Computed values

Crystal; Space group; Theory; Remark; Magnetization M [μ_B/atom]
Na3LaO3; P-31m; r²SCAN; -; 0.00
ordered YBr₀.₅Cl₂.₅; Amm2; r2SCAN+rVV10; -; 0.00
Cs₂Ca₂TeO₆; C2/m; r²SCAN; -; 0.00
Nb₃Ir; Pm-3n; r²SCAN; -; 0.00
Mg₂AlB₂; P-6m2; r²SCAN; -; 0.00
EuIr₃B; Fd-3m; r²SCAN; -; 1.25
Na₂VO₃; Fddd; r2SCAN+U; the magnetic order is undecided; 0.17
Li₃Zn₂VN₄; C2; GGA-PBEsol; -; 0.00
LiCuSi; Cmcm; r²SCAN; -; 0.00
potassium hexachloroniobate(IV) (K₂NbCl₆); P4/mnc; r²SCAN; -; 0.11
NaSnN; P63mc; optB86b-vdW; -; 0.00
(H3O)KBeF4; P3; r2SCAN+rVV10; -; 0.00
RbSm₂CuSe₄; Cmcm; GGA-PBE; 4f moments left out; 0.00
CsCuHgTe₂; I-4m2; r²SCAN; -; 0.00
BeMnAl2O6; P-1; r2SCAN+U; -; 0.00
mu-Nb₇Ni₆; -; GGA-PBE; -; 0.00
EuIn₄; C2/m; r²SCAN; -; 0.00
Li₂AuAs; C2/c; HSEsol; -; 0.00
AgS; Cmce; HSEsol; -; 0.00
NaCaAs; Pnma; r2SCAN+rVV10; -; 0.00
Cs2ScInF6; Fm-3m; r2SCAN+rVV10; -; 0.00
anhydrous magnesium sulfate (MgSO₄); Pc; GGA-PBE; -; 0.00
Nb₆Ni₇Ga₆; P3m1; GGA-PBE; -; 0.00
Swarts reagent (SbF₃); Ama2; r2SCAN+rVV10; -; 0.00